Relaxed structures from a DFT study of Hf on Al's site next to N on O's site in LaAlO3 (R-3c)

They can include metastable forms and reference structures, such as a clean host or a free molecule. Learned potentials proposed many of the starting structures, and made any amorphous part.

A periodic cell (Al31HfLa32NO95, charge +2), relaxed in HSE06:
160
Lattice="0 0 -13.0697 0 -12.3752 4.3566 -10.7172 6.1876 4.3566" pbc="T T T"
Al -0.003 -6.175 -10.878
O -2.84 0.041 -9.879
La -0.154 -0.026 -9.863
La -0.007 -9.266 -9.782
O -1.239 -7.067 -9.756
La -2.676 -4.641 -9.796
O -0.185 -4.628 -9.827
O -3.941 -2.419 -9.781
O -1.276 -2.163 -9.799
La -5.362 0.027 -9.807
O -6.607 2.209 -9.776
La -8.035 4.636 -9.795
Al -5.357 -3.085 -8.704
Al -2.703 1.54 -8.723
Al -8.039 1.561 -8.707
O -1.456 -8.695 -7.659
O -4.141 0.89 -7.68
O -9.476 5.229 -7.666
La -5.348 -6.191 -7.615
O -2.519 -6.214 -7.572
La -0.007 -6.169 -7.639
O -4.093 -4.025 -7.644
O -1.415 -3.746 -7.641
O -5.201 -1.581 -7.557
La -2.741 -1.589 -7.637
La -8.01 -1.522 -7.611
O -1.502 0.512 -7.64
O -6.797 0.605 -7.625
O -7.848 3.077 -7.599
La -5.363 3.091 -7.64
Al -0.041 -9.246 -6.572
Al -0.068 -0.202 -6.568
Al -2.678 -4.626 -6.533
Al -5.363 0.002 -6.535
Al -8.071 4.612 -6.532
O -5.519 -7.697 -5.468
La -2.724 -7.706 -5.479
O -0.213 -7.653 -5.522
O -8.216 -3.069 -5.496
O -2.846 -3.039 -5.495
La -8.03 1.537 -5.459
La -2.739 1.543 -5.486
O -5.49 1.591 -5.503
O -9.304 3.664 -5.47
O -1.267 -10.158 -5.413
O -3.938 -9.874 -5.445
O -9.299 -5.52 -5.433
O -3.944 -5.518 -5.428
O -6.635 -5.248 -5.414
O -1.27 -5.207 -5.411
La -5.359 -3.094 -5.439
O -6.602 -0.886 -5.402
O -1.249 -0.839 -5.375
O -9.273 -0.586 -5.446
O -3.927 -0.582 -5.432
Al -0.013 -6.146 -4.371
Al -8.048 -1.541 -4.359
Al -2.687 -1.545 -4.351
Al -10.716 3.071 -4.374
Al -5.369 -6.173 -4.344
La -0.123 -9.079 -3.352
O -4.117 -7.116 -3.268
O -1.439 -6.843 -3.304
La -8.055 -4.635 -3.338
La -2.685 -4.632 -3.273
O -6.813 -2.502 -3.271
O -1.421 -2.5 -3.295
O -9.51 -2.185 -3.34
O -4.12 -2.2 -3.298
La -5.352 -0.003 -3.272
O -4.068 2.123 -3.324
O -9.437 2.165 -3.283
O -6.757 2.404 -3.29
O -10.521 4.592 -3.289
O -2.564 -9.317 -3.221
O -6.808 -6.799 -3.234
O -10.562 -4.669 -3.228
O -5.182 -4.656 -3.244
O -2.526 -0.07 -3.197
O -7.885 -0.036 -3.218
La -8.007 4.505 -3.231
Al -2.689 -7.727 -2.18
Al -5.349 -3.094 -2.191
Al -0.003 -3.093 -2.172
Al -8.03 1.534 -2.178
Al -2.665 1.521 -2.217
O -0.177 -1.499 -1.155
O -3.923 -8.599 -1.055
O -1.21 -8.378 -1.114
O -8.386 -6.267 -1.06
La -5.291 -6.223 -1.107
O -2.811 -6.17 -1.127
O -6.565 -4.03 -1.098
O -1.252 -3.974 -1.057
O -3.921 -3.702 -1.083
O -9.352 -3.58 -1.121
O -5.53 -1.533 -1.112
La -2.686 -1.546 -1.101
La -8.015 -1.437 -1.102
O -9.309 0.688 -1.074
O -3.935 0.676 -1.07
O -6.619 0.913 -1.083
La -10.699 3.064 -1.057
O -8.159 3.094 -1.117
La -5.34 3.078 -1.078
O -6.621 -8.324 -1.044
Al -5.341 -9.287 0
Al -2.675 -4.643 0.001
Al -5.357 0.012 0.003
Al -0.005 0.002 -0.009
Al -8.031 4.624 0.011
Hf -8.103 -4.616 0.083
O -1.354 -10.076 0.858
La -2.674 -7.737 1.086
O -6.756 -5.691 1.142
O -1.428 -5.582 1.079
O -4.108 -5.317 1.052
La -5.27 -3.061 1.119
O -2.542 -3.123 1.13
La -0.007 -3.106 1.089
O -9.454 -0.896 1.056
O -4.095 -0.931 1.06
O -1.427 -0.657 1.059
O -6.766 -0.575 1.104
O -10.563 1.527 1.136
O -5.184 1.545 1.108
La -2.704 1.548 1.067
La -8.03 1.566 1.106
O -6.784 3.707 1.1
O -9.448 3.959 1.086
La -10.715 6.138 1.139
O -5.164 -7.806 1.161
O -7.739 -2.961 1.159
N -9.652 -4.992 1.476
Al -5.327 -6.219 2.207
Al -8.015 -1.484 2.217
Al -2.692 -1.548 2.166
O -10.455 -4.635 2.694
O -2.786 -9.239 3.139
O -5.499 -4.608 3.234
O -8.204 0.069 3.236
O -1.247 -11.414 3.261
O -6.583 -7.098 3.332
O -9.316 -6.888 3.288
O -3.907 -6.787 3.282
O -9.264 -2.361 3.336
O -6.599 -2.11 3.332
La -10.704 0.05 3.267
O -9.304 2.501 3.301
La -7.988 -4.654 3.39
Al -2.67 -7.726 4.342
Al -10.659 -2.966 4.389
O -4.107 -8.39 5.394
O -9.472 -4.057 5.361
O -6.773 -3.753 5.447
O -9.474 0.901 5.424
O -7.886 -6.207 5.479
O -10.587 -1.57 5.53
Al -5.361 -9.276 6.532
Al -8.042 -4.64 6.537

A periodic cell (Al31HfLa32NO95), relaxed in HSE06:
160
Lattice="0 0 -13.0697 0 -12.3752 4.3566 -10.7172 6.1876 4.3566" pbc="T T T"
Al -2.674 -1.544 -10.89
O -1.244 -7.12 -9.8
La -2.671 -4.636 -9.797
O -0.186 -4.641 -9.809
O -1.272 -2.177 -9.787
La -5.353 0.011 -9.795
O -2.844 0.011 -9.82
La -0.064 -0.032 -9.774
O -6.605 2.164 -9.799
Al -0.011 -3.108 -8.711
Al -2.697 1.542 -8.705
Al -10.715 6.183 -8.709
O -4.102 -4.043 -7.657
O -4.155 0.927 -7.656
O -9.46 5.194 -7.7
O -1.449 -8.701 -7.642
O -2.477 -6.209 -7.606
La -0.004 -6.177 -7.633
O -1.432 -3.748 -7.627
O -5.167 -1.571 -7.587
La -2.692 -1.566 -7.608
O -6.804 0.587 -7.638
O -1.528 0.583 -7.583
O -7.83 3.066 -7.6
Al -0.018 -9.251 -6.562
Al -8.042 4.613 -6.568
Al -2.683 -4.649 -6.539
Al -5.368 0.003 -6.539
Al -0.053 -0.008 -6.501
O -5.537 -7.732 -5.46
La -2.685 -7.731 -5.457
O -0.219 -7.682 -5.501
O -3.936 -5.58 -5.476
O -8.209 -3.082 -5.468
La -5.362 -3.087 -5.456
O -2.886 -3.085 -5.466
O -9.273 -0.593 -5.465
La -8.039 1.55 -5.455
O -5.55 1.572 -5.473
O -1.232 -10.202 -5.411
O -3.922 -9.891 -5.448
O -9.292 -5.546 -5.442
O -6.618 -5.253 -5.44
O -1.266 -5.228 -5.413
La -0.008 -3.095 -5.437
O -1.267 -0.95 -5.425
O -6.607 -0.91 -5.435
O -3.933 -0.589 -5.435
La -2.702 1.551 -5.434
O -9.306 3.713 -5.45
Al -5.349 -6.187 -4.372
Al -0.005 -6.19 -4.359
Al -8.044 -1.537 -4.369
Al -2.684 -1.545 -4.356
La -5.352 -9.279 -3.275
O -4.095 -7.112 -3.281
O -6.766 -6.82 -3.288
O -1.422 -6.828 -3.27
La -8.028 -4.638 -3.343
O -5.134 -4.631 -3.312
La -2.665 -4.646 -3.279
O -6.795 -2.476 -3.28
O -1.435 -2.503 -3.277
O -9.508 -2.142 -3.34
O -4.11 -2.142 -3.281
O -7.866 -0.005 -3.251
La -5.358 0.011 -3.276
La -0.005 -0.01 -3.262
O -4.099 2.133 -3.299
O -9.454 2.166 -3.283
O -6.78 2.458 -3.268
O -2.531 -9.294 -3.246
La -0.062 -9.275 -3.235
O -10.519 -4.664 -3.237
O -2.482 -0.008 -3.245
O -10.583 4.588 -3.233
La -8.088 4.592 -3.231
Al -2.678 -7.735 -2.18
Al -5.316 -3.079 -2.209
Al -8.039 1.557 -2.182
O -8.272 -6.22 -1.245
O -6.464 -4.03 -1.16
O -9.284 -3.54 -1.176
O -3.947 -8.629 -1.089
O -1.265 -8.355 -1.077
O -6.621 -8.32 -1.055
La -5.294 -6.224 -1.117
O -2.836 -6.176 -1.11
La -0.006 -6.189 -1.088
O -1.221 -4.016 -1.064
O -3.869 -3.683 -1.11
O -5.531 -1.528 -1.093
La -2.668 -1.53 -1.099
O -0.199 -1.523 -1.129
La -8.014 -1.447 -1.111
O -3.935 0.635 -1.092
O -9.3 0.652 -1.089
O -6.621 0.932 -1.083
O -8.214 3.107 -1.11
La -5.36 3.093 -1.085
O -0.257 -10.845 -1.012
Al -5.361 -9.275 0.006
Al -0.012 -9.286 0.012
Hf -8.069 -4.644 0.018
Al -2.66 -4.638 -0.005
Al -5.352 0.018 0.004
Al -8.041 4.632 0.013
O -1.427 -9.877 1.132
O -5.122 -7.785 1.143
La -2.667 -7.735 1.1
O -6.687 -5.696 1.074
O -1.421 -5.577 1.084
N -9.563 -5.267 1.14
O -4.083 -5.27 1.076
La -5.265 -3.067 1.098
O -2.51 -3.1 1.105
La -0.005 -3.1 1.081
O -7.72 -2.986 1.138
O -9.454 -0.947 1.055
O -4.089 -0.917 1.079
O -6.769 -0.557 1.115
O -1.42 -0.641 1.087
O -10.535 1.524 1.12
La -2.679 1.538 1.088
La -8.044 1.561 1.102
O -5.157 1.561 1.086
O -6.791 3.699 1.088
O -9.461 3.991 1.096
Al -2.681 -10.821 2.184
Al -5.326 -6.21 2.194
Al -8.023 -1.509 2.196
Al -10.715 3.091 2.184
O -5.56 -4.616 3.23
O -9.299 -2.492 3.25
O -1.262 -11.428 3.3
O -2.889 -9.264 3.255
La -0.002 -9.281 3.265
O -6.606 -7.113 3.292
O -9.318 -6.831 3.325
O -3.92 -6.772 3.296
La -8.075 -4.666 3.32
O -3.942 -2.457 3.261
O -6.612 -2.104 3.327
O -8.253 0.02 3.255
O -9.279 2.503 3.288
Al -2.682 -7.736 4.359
Al -5.368 -3.092 4.353
Al -8.041 1.545 4.359
O -4.114 -8.342 5.443
La -5.359 -6.187 5.443
O -9.457 -4.028 5.434
O -6.78 -3.729 5.446
La -8.037 -1.55 5.443
O -10.527 -1.55 5.445
O -9.474 0.937 5.439
O -7.864 -6.199 5.465
Al -5.354 -9.278 6.531
Al -8.038 -4.639 6.53
Al -10.711 0.002 6.53
La -8.036 -7.734 7.62

A periodic cell (Al31HfLa32NO95, charge +2), relaxed in DD-r2SCAN (22.6% exact exchange):
160
Lattice="0 0 -13.0462 0 -12.3347 4.3487 -10.6821 6.1673 4.3487" pbc="T T T"
Al -0.004 -6.162 -10.857
O -2.807 0.027 -9.853
La -0.008 -9.248 -9.767
La -2.668 -4.636 -9.777
O -0.152 -4.625 -9.8
O -3.949 -2.393 -9.769
O -1.291 -2.192 -9.777
La -0.147 -0.036 -9.844
O -6.61 2.22 -9.766
La -8.01 4.611 -9.776
O -1.261 -7.025 -9.749
Al -5.337 -3.082 -8.684
Al 0 -3.112 -8.713
Al -8.014 1.547 -8.69
Al -2.695 1.528 -8.706
O -4.108 0.858 -7.653
O -1.428 -8.635 -7.644
La -5.329 -6.18 -7.595
O -2.544 -6.194 -7.566
La -0.008 -6.158 -7.622
O -4.059 -3.983 -7.626
O -6.726 -3.776 -7.597
O -1.39 -3.764 -7.617
O -5.215 -1.574 -7.555
La -2.731 -1.584 -7.622
La -7.985 -1.521 -7.595
O -1.481 0.537 -7.628
O -6.755 0.63 -7.611
O -7.858 3.064 -7.592
La -5.349 3.076 -7.622
O -9.425 5.243 -7.647
Al -0.043 -9.225 -6.559
Al -0.075 -0.206 -6.553
Al -2.669 -4.618 -6.52
Al -5.347 -0.005 -6.522
Al -8.045 4.588 -6.519
La -2.712 -7.692 -5.462
O -0.178 -7.644 -5.5
O -8.157 -3.071 -5.478
O -2.801 -3.043 -5.474
La -2.728 1.528 -5.472
O -5.445 1.569 -5.479
O -9.297 3.671 -5.465
O -1.286 -10.11 -5.413
O -3.948 -9.883 -5.43
O -5.471 -7.685 -5.449
O -9.291 -5.481 -5.429
O -3.952 -5.483 -5.424
O -6.633 -5.275 -5.403
O -1.286 -5.236 -5.403
La -5.342 -3.091 -5.428
O -6.604 -0.865 -5.403
O -1.272 -0.816 -5.375
O -9.268 -0.629 -5.432
O -3.937 -0.626 -5.421
La -8.009 1.524 -5.445
Al -0.013 -6.135 -4.361
Al -8.022 -1.543 -4.35
Al -5.352 -6.161 -4.334
Al -2.679 -1.547 -4.341
Al -5.325 3.07 -4.347
La -0.117 -9.067 -3.334
O -4.083 -7.068 -3.261
O -1.417 -6.845 -3.285
La -8.029 -4.626 -3.328
La -2.676 -4.622 -3.265
O -6.767 -2.464 -3.267
O -1.394 -2.459 -3.287
O -9.453 -2.212 -3.32
O -4.082 -2.227 -3.281
La -5.334 -0.01 -3.264
O -4.036 2.149 -3.312
O -9.389 2.184 -3.274
O -6.718 2.369 -3.273
O -10.519 4.577 -3.289
O -2.578 -9.285 -3.224
O -6.764 -6.811 -3.219
O -10.563 -4.656 -3.231
O -5.198 -4.644 -3.244
O -2.555 -0.066 -3.202
O -7.891 -0.035 -3.221
La -7.979 4.485 -3.219
Al -2.681 -7.71 -2.174
Al -5.331 -3.091 -2.187
Al -0.003 -3.091 -2.167
Al -8.005 1.522 -2.172
Al -2.658 1.509 -2.21
O -3.934 -8.557 -1.062
O -1.233 -8.398 -1.107
La -5.277 -6.21 -1.102
O -2.775 -6.165 -1.112
O -6.569 -3.995 -1.108
O -1.273 -3.943 -1.065
O -3.933 -3.734 -1.076
O -9.347 -3.621 -1.12
La -2.677 -1.55 -1.097
O -5.484 -1.54 -1.101
O -0.142 -1.509 -1.142
La -7.995 -1.447 -1.102
O -9.298 0.7 -1.078
O -3.944 0.69 -1.074
O -6.618 0.869 -1.078
La -10.668 3.043 -1.056
O -8.101 3.071 -1.104
La -5.324 3.061 -1.074
O -6.619 -8.342 -1.043
O -8.322 -6.263 -1.047
Al -2.667 -4.634 0.003
Al -5.341 0.004 0.005
Al -0.007 -0.005 -0.008
Al -8.007 4.601 0.013
Hf -8.075 -4.609 0.083
O -1.326 -10.072 0.877
O -5.183 -7.779 1.15
La -2.668 -7.715 1.087
O -6.705 -5.636 1.142
O -1.4 -5.533 1.075
O -4.069 -5.332 1.065
La -5.259 -3.053 1.118
O -2.562 -3.114 1.123
La -0.007 -3.102 1.088
O -7.751 -2.949 1.146
O -9.409 -0.869 1.058
O -4.064 -0.906 1.058
O -1.404 -0.688 1.066
O -6.723 -0.607 1.113
O -10.561 1.521 1.125
O -5.198 1.537 1.102
La -2.694 1.539 1.068
La -8.002 1.554 1.104
O -6.738 3.724 1.096
O -9.393 3.912 1.097
La -10.677 6.111 1.133
N -9.602 -5.005 1.488
Al -5.308 -6.206 2.206
Al -2.685 -1.55 2.164
Al -7.993 -1.486 2.213
Al -5.344 3.082 2.175
O -10.404 -4.641 2.711
O -2.746 -9.225 3.148
O -5.445 -4.607 3.241
O -8.145 0.052 3.241
O -1.265 -11.423 3.257
O -6.591 -7.052 3.315
O -9.314 -6.913 3.288
O -3.919 -6.814 3.28
O -9.265 -2.338 3.315
O -6.603 -2.156 3.326
La -10.672 0.042 3.263
La -5.347 0.017 3.26
O -9.297 2.445 3.298
La -7.945 -4.64 3.387
Al -2.662 -7.709 4.337
Al -10.629 -2.965 4.383
O -4.07 -8.397 5.398
O -9.418 -4.012 5.354
O -9.421 0.863 5.426
O -7.895 -6.19 5.465
O -10.586 -1.566 5.51
Al -8.015 -4.633 6.528

A periodic cell (Al31HfLa32NO95), relaxed in DD-r2SCAN (22.6% exact exchange):
160
Lattice="0 0 -13.0462 0 -12.3347 4.3487 -10.6821 6.1673 4.3487" pbc="T T T"
Al 0.001 -0.008 -13.041
Al -2.667 -1.542 -10.869
O -1.257 -7.072 -9.781
La -2.663 -4.627 -9.778
O -0.153 -4.629 -9.788
O -1.28 -2.199 -9.772
La -5.338 0.006 -9.776
O -2.806 0.004 -9.797
La -0.061 -0.038 -9.759
O -6.599 2.181 -9.78
Al -0.012 -3.101 -8.693
Al -2.688 1.533 -8.688
O -9.418 5.209 -7.673
O -1.429 -8.642 -7.623
O -2.506 -6.189 -7.594
La -0.006 -6.161 -7.616
O -4.076 -4.002 -7.633
O -1.414 -3.764 -7.614
O -5.184 -1.564 -7.578
La -2.683 -1.561 -7.595
O -6.765 0.614 -7.619
O -1.507 0.606 -7.567
O -4.124 0.896 -7.636
O -7.842 3.055 -7.589
La -5.337 3.081 -7.615
Al -8.015 4.593 -6.555
Al -0.02 -9.225 -6.55
Al -2.674 -4.637 -6.525
Al -5.35 -0.001 -6.525
Al -0.053 -0.014 -6.486
O -0.185 -7.666 -5.481
O -3.937 -5.538 -5.46
O -8.152 -3.078 -5.452
O -9.26 -0.625 -5.453
O -5.499 1.558 -5.455
O -1.246 -10.149 -5.404
O -3.925 -9.891 -5.437
O -5.486 -7.711 -5.448
La -2.676 -7.71 -5.442
O -9.277 -5.508 -5.431
O -6.61 -5.268 -5.432
O -1.275 -5.247 -5.408
La -5.343 -3.081 -5.445
O -2.841 -3.082 -5.449
La -0.01 -3.088 -5.425
O -6.603 -0.885 -5.427
O -1.28 -0.923 -5.413
O -3.937 -0.623 -5.426
La -8.014 1.539 -5.441
La -2.691 1.539 -5.422
O -9.29 3.723 -5.435
Al -5.332 -6.171 -4.362
Al -8.017 -1.535 -4.359
Al -0.005 -6.172 -4.349
Al -2.676 -1.544 -4.346
Al -5.344 3.085 -4.341
O -4.068 -7.066 -3.271
O -6.73 -6.831 -3.283
O -1.406 -6.829 -3.261
La -8.002 -4.625 -3.333
O -5.153 -4.621 -3.302
La -2.658 -4.632 -3.27
O -1.414 -2.467 -3.266
O -6.756 -2.44 -3.273
O -9.458 -2.162 -3.327
O -4.08 -2.168 -3.273
La -5.34 0.008 -3.268
La -0.008 -0.013 -3.253
O -9.41 2.183 -3.27
O -4.073 2.155 -3.284
O -6.745 2.422 -3.261
O -2.549 -9.263 -3.243
La -0.061 -9.249 -3.227
O -10.52 -4.648 -3.237
O -7.871 -0.005 -3.248
O -2.51 -0.009 -3.241
O -10.582 4.57 -3.227
La -8.058 4.576 -3.223
Al -2.67 -7.713 -2.174
Al -5.299 -3.071 -2.204
Al -8.012 1.547 -2.176
O -8.199 -6.21 -1.234
O -6.464 -3.986 -1.158
O -9.273 -3.568 -1.179
O -3.946 -8.584 -1.085
O -1.275 -8.357 -1.075
O -6.611 -8.33 -1.059
La -5.28 -6.204 -1.113
O -2.801 -6.162 -1.101
La -0.004 -6.171 -1.085
O -1.236 -3.983 -1.065
O -3.875 -3.705 -1.106
La -7.991 -1.453 -1.109
O -5.481 -1.526 -1.089
La -2.659 -1.531 -1.093
O -0.165 -1.527 -1.118
O -9.282 0.666 -1.085
O -3.936 0.655 -1.086
O -6.612 0.899 -1.082
O -8.156 3.09 -1.101
La -5.341 3.079 -1.082
O -0.223 -10.813 -1.009
Al -0.013 -9.259 0.014
Hf -8.043 -4.634 0.021
Al -2.652 -4.627 -0.002
Al -5.335 0.014 0.005
Al -8.016 4.613 0.015
O -1.41 -9.875 1.128
O -5.143 -7.757 1.134
La -2.661 -7.714 1.097
O -6.645 -5.639 1.083
O -1.401 -5.534 1.085
N -9.517 -5.28 1.142
O -4.052 -5.281 1.081
La -5.256 -3.06 1.1
O -2.53 -3.091 1.101
La -0.003 -3.092 1.082
O -7.735 -2.974 1.134
O -9.412 -0.914 1.063
O -4.065 -0.893 1.082
O -1.404 -0.665 1.086
O -6.732 -0.586 1.113
O -10.533 1.521 1.113
La -2.671 1.533 1.088
La -8.017 1.552 1.099
O -5.174 1.553 1.085
O -6.753 3.714 1.089
O -9.414 3.95 1.099
Al -2.673 -10.79 2.182
Al -5.308 -6.193 2.194
Al -7.998 -1.507 2.195
Al -10.68 3.077 2.182
O -5.504 -4.609 3.235
O -9.283 -2.46 3.248
O -1.271 -11.424 3.289
La -0.003 -9.253 3.26
O -2.844 -9.24 3.255
O -6.603 -7.067 3.284
O -9.304 -6.844 3.32
O -3.924 -6.788 3.288
La -8.046 -4.654 3.316
O -3.942 -2.429 3.258
O -6.603 -2.135 3.314
O -8.19 0.014 3.256
O -9.266 2.459 3.281
La -8.01 4.62 3.259
Al -5.349 -3.086 4.348
Al -2.673 -7.715 4.353
Al -8.015 1.536 4.353
O -4.084 -8.347 5.435
La -5.341 -6.171 5.436
O -9.412 -3.989 5.43
O -6.744 -3.745 5.439
O -10.527 -1.547 5.436
La -8.012 -1.547 5.436
O -9.427 0.901 5.431
O -7.871 -6.179 5.454
Al -5.336 -9.252 6.521
Al -8.012 -4.628 6.52
Al -10.677 -0.002 6.52

A periodic cell (Al31HfLa32NO95, charge +2), relaxed in r2SCAN:
160
Lattice="0 0 -13.1111 0 -12.3986 4.3704 -10.7375 6.1993 4.3704" pbc="T T T"
Al -0.005 -6.194 -10.911
O -0.161 -4.642 -9.857
O -2.829 0.033 -9.909
La -0.147 -0.034 -9.89
La -0.008 -9.294 -9.814
O -1.257 -7.065 -9.787
La -2.681 -4.659 -9.826
O -3.962 -2.41 -9.811
O -1.29 -2.191 -9.826
O -6.634 2.227 -9.806
La -8.052 4.636 -9.825
Al 0 -3.128 -8.756
Al -5.366 -3.098 -8.729
Al -2.709 1.536 -8.749
Al -8.055 1.555 -8.733
O -1.445 -8.697 -7.682
La -0.008 -6.189 -7.66
O -4.089 -4.02 -7.666
O -1.406 -3.782 -7.663
La -2.746 -1.595 -7.66
O -1.498 0.524 -7.664
O -4.139 0.867 -7.7
La -5.376 3.091 -7.66
O -9.481 5.253 -7.687
La -5.358 -6.211 -7.635
O -2.549 -6.233 -7.594
O -5.234 -1.59 -7.582
La -8.026 -1.531 -7.632
O -6.799 0.617 -7.649
O -7.889 3.073 -7.62
Al -0.042 -9.273 -6.592
Al -2.684 -4.643 -6.552
Al -0.074 -0.209 -6.584
Al -5.375 -0.004 -6.554
Al -8.086 4.612 -6.551
O -3.959 -9.92 -5.458
O -5.508 -7.719 -5.484
La -2.727 -7.731 -5.49
O -0.188 -7.678 -5.535
O -8.208 -3.081 -5.512
La -5.37 -3.107 -5.456
O -2.826 -3.053 -5.51
O -9.306 -0.616 -5.459
La -8.05 1.533 -5.472
La -2.74 1.538 -5.5
O -5.482 1.585 -5.516
O -9.336 3.688 -5.484
O -1.282 -10.168 -5.431
O -9.331 -5.514 -5.449
O -3.964 -5.515 -5.443
O -6.66 -5.287 -5.429
O -1.284 -5.247 -5.428
O -6.629 -0.875 -5.42
O -1.269 -0.827 -5.392
O -3.949 -0.612 -5.447
Al -5.379 -6.193 -4.355
Al -0.013 -6.167 -4.382
Al -8.064 -1.551 -4.372
Al -2.692 -1.555 -4.363
Al -5.353 3.086 -4.368
La -0.116 -9.113 -3.355
O -4.112 -7.118 -3.278
O -1.431 -6.879 -3.309
La -8.071 -4.652 -3.344
O -5.218 -4.673 -3.25
La -2.69 -4.648 -3.281
O -6.812 -2.494 -3.282
O -1.411 -2.49 -3.304
O -9.513 -2.218 -3.346
O -4.114 -2.233 -3.307
La -5.362 -0.01 -3.281
O -4.065 2.143 -3.331
O -9.445 2.18 -3.291
O -6.761 2.385 -3.297
O -10.567 4.593 -3.295
O -2.585 -9.34 -3.232
O -6.808 -6.841 -3.243
O -10.607 -4.686 -3.238
O -2.557 -0.074 -3.208
O -7.924 -0.042 -3.228
La -8.023 4.51 -3.237
Al -2.694 -7.751 -2.185
Al -5.358 -3.105 -2.198
Al -0.003 -3.107 -2.177
Al -8.046 1.53 -2.183
Al -2.672 1.517 -2.221
O -0.153 -1.511 -1.156
O -3.946 -8.605 -1.06
O -1.23 -8.426 -1.112
O -8.374 -6.287 -1.063
La -5.304 -6.243 -1.108
O -2.796 -6.191 -1.126
O -6.591 -4.018 -1.102
O -1.269 -3.968 -1.061
O -3.943 -3.737 -1.083
O -9.384 -3.621 -1.126
La -2.69 -1.557 -1.102
La -8.034 -1.453 -1.106
O -5.519 -1.542 -1.115
O -9.338 0.7 -1.075
O -3.956 0.691 -1.072
O -6.644 0.888 -1.083
La -10.722 3.06 -1.06
O -8.151 3.092 -1.118
La -5.352 3.077 -1.08
O -6.645 -8.368 -1.047
Al -2.681 -4.658 0.004
Al -5.368 0.004 0.004
Al -0.006 -0.005 -0.008
Al -8.048 4.625 0.013
Hf -8.112 -4.631 0.079
O -1.342 -10.121 0.873
La -2.682 -7.756 1.091
O -6.751 -5.684 1.145
O -1.418 -5.578 1.083
O -4.102 -5.355 1.06
La -5.286 -3.071 1.124
O -2.569 -3.136 1.136
La -0.007 -3.118 1.094
O -9.463 -0.888 1.061
O -4.092 -0.924 1.063
O -1.418 -0.687 1.065
O -6.767 -0.608 1.109
O -10.607 1.522 1.14
O -5.218 1.539 1.116
La -2.709 1.546 1.073
La -8.044 1.561 1.109
O -6.783 3.728 1.102
O -9.452 3.936 1.094
La -10.732 6.144 1.138
O -5.199 -7.826 1.165
O -7.784 -2.975 1.166
N -9.659 -5.037 1.476
Al -5.336 -6.237 2.216
Al -2.698 -1.558 2.175
Al -8.034 -1.494 2.226
Al -5.371 3.098 2.185
O -10.471 -4.658 2.724
O -2.769 -9.265 3.154
O -5.485 -4.624 3.246
O -8.196 0.06 3.248
O -1.264 -11.466 3.275
O -6.614 -7.094 3.34
O -9.351 -6.933 3.304
O -3.93 -6.83 3.296
O -9.303 -2.353 3.342
O -6.628 -2.147 3.345
La -10.727 0.042 3.28
La -5.375 0.018 3.276
O -9.336 2.476 3.315
La -7.995 -4.666 3.398
Al -2.676 -7.749 4.358
Al -10.684 -2.979 4.407
O -4.101 -8.435 5.415
O -9.476 -4.048 5.379
O -9.48 0.872 5.444
O -7.927 -6.227 5.499
O -6.771 -3.791 5.467
O -10.634 -1.579 5.548
Al -8.057 -4.657 6.559
